compound	symmetry	system	functional	remark	result
Cd5S3Se2	R3m	at 2 GPa	vdW-DF2	-	calculated E$_{g}$ (direct) 0.426 eV
D019 GaTi$_{3}$	-	-	PET-MAD-S 1.6+D3(BJ) (machine-learned potential)	without LO-TO splitting	highest optical phonon frequency at Γ 294 cm^-1